Simulation summary

Ba1 Bi1 O3 (space group P-1, No. 2) | PBEsol, with faces that a learned potential relaxed and DFT didn't | formation energy of a 5 nm nanoparticle from MLIP-relaxed slabs (no DFT relaxation) -1.745 eV atom⁻¹
F1 Fe1 O1 (space group Pbam, No. 55) | r²SCAN+U, with faces that a learned potential relaxed and DFT didn't | formation energy of a 5 nm nanoparticle from MLIP-relaxed slabs (no DFT relaxation) -2.025 eV atom⁻¹